Computed values

PET-OMAD-S (machine-learned potential) gives triclinic NbRbI<sub>5</sub>Cl [P1] a B<sub>0</sub> of 9 GPa.
rev-vdW-DF2 predicts that a sheet of TaMoReS6 [Cm] (1 layer) has an electron affinity χ of 4.62 eV.